rhombohedral LaAlO3 in R-3c, N on O's site next to a vacancy of La, charge +1, C1 symmetry / HSE06 at r²SCAN's lattice / interatomic distance d_N–O from the defect N, averaged over 2 adjacent O atoms 1.364 Å